Calculated properties

According to DFT-HSE06, AgZn2AlSe4 in I-4 has a computed smallest direct band-gap energy E_g,dir of 2.10 eV and a computed E_g (with SOC) of 1.99 eV.
According to r2SCAN+rVV10, KMnAs in P4/nmm has a magnetic moment of 0.00 Bohr magnetons per atom.
At the the study of a defect (r2SCAN, against HSE06's band edges) level, Sn at the vanadium position in Ba2V2O7 in P-1 shows a ΔE_f of the defect at midgap under optimal growth conditions for its formation of 2.56 eV.
At the r2SCAN+rVV10 level, Ca2(Se2O5)(SeO3) in P-1 shows a bulk modulus of 44 GPa.